First-principles data

Within HSE06 on r2SCAN geometries, an O atom (bonded to 3 In and 1 Zn; 3.89 Å from the defect) at interstitial H (charge +1; as a hydroxyl; nearest metals Zn at 2.5 Å, Zn at 2.5 Å, In at 2.6 Å, Zn at 2.7 Å and In at 2.7 Å) in a-InGaZnO (In:Ga:Zn = 1:1:4) (remark: such values missed their lab check; a learned potential made the glass; includes a lasting rearrangement of the glass) is found to have a C_Q (e²qQ/h) of ¹⁷O of -2.47 MHz.
An O atom (bonded to 2 In and 1 Ga; 2.39 Å from the defect) at an O vacancy (charge +2; the missing O was bonded to 1 In, 1 Ga and 1 Zn; nearest metals Ga at 2.0 Å, Zn at 2.1 Å, In at 2.3 Å, Ga at 2.6 Å and Ga at 3.3 Å) in low-density amorphous InGaZnO₄ (5.53 g/cm³) was studied in HSE06 on r2SCAN geometries (remark: such values missed their lab check; a learned potential made the glass; includes a lasting rearrangement of the glass), where its C_Q (e²qQ/h) of ¹⁷O equals 5.96 MHz.
Within HSE06 on r2SCAN geometries, an O atom (bonded to 2 In and 1 Ga at 1.86 to 2.20 Å) in a-InGaZnO (In:Ga:Zn = 2:2:1) (pristine, quenched model 7) (remark: such values missed their lab check; a learned potential made the glass) is found to have a C_Q (e²qQ/h) of ¹⁷O of 5.30 MHz.
Within HSE06 on r2SCAN geometries, an O atom (of a hydroxyl; neighbours In at 2.14 Å (which has 5 O), Zn at 2.46 Å (5 O), In at 2.48 Å (6 O), In at 2.52 Å (6 O); H at 1.012 Å; 1.01 Å from the defect) at interstitial H (charge -1; as a hydroxyl; nearest metals In at 2.6 Å, In at 2.7 Å, In at 2.8 Å, In at 2.9 Å and In at 2.9 Å) in non-crystalline In-Zn oxide of metal composition In:Zn = 5:1 (remark: such values missed their lab check; a learned potential made the glass; it may ionize in a larger cell; metals trap two of the electrons, and in HSE06 such forms are almost never as stable as charge +1; includes a lasting rearrangement of the glass) is found to have a C_Q (e²qQ/h) of ¹⁷O of -4.06 MHz and an EFG asymmetry parameter η of 0.39.
Within r²SCAN, an O atom (neighbours In at 2.09 Å (which has 6 O), In at 2.14 Å (6 O), In at 2.23 Å (5 O); 2.82 Å from the defect) at interstitial H (charge -1; as H on metal; nearest metals Zn at 1.7 Å, In at 1.9 Å, Zn at 2.5 Å, Zn at 3.2 Å and In at 3.3 Å) in non-crystalline In-Zn oxide of metal composition In:Zn = 1:1 (remark: such values missed their lab check; a learned potential made the glass; usually not the lowest form at this charge) is found to have a C_Q (e²qQ/h) of ¹⁷O of 4.19 MHz and an EFG asymmetry parameter η of 0.23.
An O atom (bonded to 3 Ga at 1.83 to 2.14 Å) in non-crystalline In-Ga oxide of metal composition In:Ga = 1:1 (pristine, quenched model 4) was studied in LAK on r2SCAN geometries (remark: such values missed their lab check; a learned potential made the glass), where its C_Q (e²qQ/h) of ¹⁷O equals 5.89 MHz.
Within r²SCAN, an O atom (bonded to 2 Ga and 1 Zn at 1.84 to 2.03 Å) in non-crystalline Ga-Zn oxide of metal composition Ga:Zn = 2:1 (pristine, quenched model 1) (remark: such values missed their lab check; a learned potential made the glass) is found to have a C_Q (e²qQ/h) of ¹⁷O of 5.44 MHz and an EFG asymmetry parameter η of 0.83.
Within LAK on r2SCAN geometries, an O atom (bonded to 1 In and 2 Ga at 1.86 to 2.15 Å) in amorphous In-Ga-Zn oxide (In:Ga:Zn = 4:2:3) (defect-free, quenched sample 2) (remark: such values missed their lab check; a learned potential made the glass) is found to have a C_Q (e²qQ/h) of ¹⁷O of 5.00 MHz.
Within LAK on r2SCAN geometries, an O atom (bonded to 1 In and 3 Zn; 3.98 Å from the defect) at interstitial H (charge +1; as a hydroxyl; nearest metals In at 2.6 Å, Zn at 2.7 Å, In at 2.7 Å, Ga at 2.7 Å and In at 2.8 Å) in a-InGaZnO (In:Ga:Zn = 3:1:1) (remark: such values missed their lab check; a learned potential made the glass; the sign means little, as η is near 1) is found to have a C_Q (e²qQ/h) of ¹⁷O of 2.89 MHz.
An O atom (bonded to 3 In; 2.83 Å from the defect) at interstitial H (charge -1; as a hydroxyl; nearest metals In at 2.6 Å, Zn at 2.7 Å, In at 2.7 Å, In at 2.7 Å and In at 2.8 Å) in a-InGaZnO (In:Ga:Zn = 2:1:2) was studied in r²SCAN (remark: such values missed their lab check; a learned potential made the glass; it may ionize in a larger cell; metals trap two of the electrons, and in HSE06 such forms are almost never as stable as charge +1; includes a lasting rearrangement of the glass), where its C_Q (e²qQ/h) of ¹⁷O equals 4.44 MHz and its EFG asymmetry parameter η equals 0.63.
An O atom (bonded to 2 Ga; to 1 In and 2 Ga without the defect; 3.16 Å from the defect) at an O vacancy holding two H (charge 0; as two H on metals; the missing O was bonded to 1 In and 2 Ga; nearest metals Ga at 1.9 Å, In at 2.4 Å, In at 3.1 Å, Ga at 3.3 Å and Ga at 3.4 Å) in non-crystalline In-Ga oxide of metal composition In:Ga = 1:2 was studied in r²SCAN (remark: such values missed their lab check; a learned potential made the glass; includes a lasting rearrangement of the glass), where its C_Q (e²qQ/h) of ¹⁷O equals -4.59 MHz and its EFG asymmetry parameter η equals 0.79.
An O atom (bonded to 2 In and 2 Ga; 3.74 Å from the defect) at an O vacancy holding one H (charge +1; as H on metal; the missing O was bonded to 1 In, 1 Ga and 1 Zn; nearest metals Ga at 1.7 Å, Zn at 1.9 Å, In at 2.9 Å, Zn at 3.5 Å and Ga at 3.5 Å) in amorphous In-Ga-Zn oxide (In:Ga:Zn = 1:2:1) was studied in HSE06 on r2SCAN geometries (remark: such values missed their lab check; a learned potential made the glass; includes a lasting rearrangement of the glass), where its C_Q (e²qQ/h) of ¹⁷O equals 2.42 MHz.